HSE06 hybrid DFT predicts that a Hf atom (bonded to 7 O at 2.05 to 2.52 Å; 4.7 Å from the defect's centre; 0.7 Å into the amorphous HfO2 from the interface) at an O vacancy with added H (charge +3; 1.1 Å into the amorphous In3GaZn2O8 from the interface) in a stack of amorphous HfO2 on an amorphous In3GaZn2O8 substrate (remark: one small model of the interface; includes a wider rearrangement of the stack; atoms move off their sites; the passivant doesn't stay bonded at the defect) has an IAO partial charge on Hf in the ground state of 1.55 e.
HSE06 hybrid DFT gives a Hf atom (bonded to 6 O at 2.00 to 2.20 Å; 2.5 Å from the defect's centre; 4.9 Å into the amorphous HfO2 from the interface) at an O vacancy (charge +2; 3.3 Å into the amorphous HfO2 from the interface) in a stack of amorphous HfO2 on an amorphous InGaZnO4 substrate (remark: one small model of the interface) an IAO partial charge on Hf in the ground state of 1.56 e.
HSE06 hybrid DFT gives a Hf atom (bonded to 6 O at 1.95 to 2.42 Å; bonded to the added O; 1.0 Å into the amorphous HfO2 from the interface) at interstitial O (charge +1; spin moment 1 μB; 0.6 Å into the amorphous HfO2 from the interface) in a stack of amorphous HfO2 on an amorphous SiO2 substrate (remark: one small model of the interface; a lower structure may be missing) an IAO partial charge on Hf in the ground state of 1.58 e.
HSE06 on HSE06+D3(BJ) geometries gives a Hf atom (bonded to 7 O at 2.06 to 2.27 Å; 3.0 Å from the defect's centre; 2.9 Å into the amorphous HfO2 from the interface) at interstitial H (charge +1; 5.4 Å into the amorphous HfO2 from the interface) in a stack of a-HfO2/ML-MoS2 (remark: one small model of the interface) an IAO partial charge on Hf in the ground state of 1.52 e.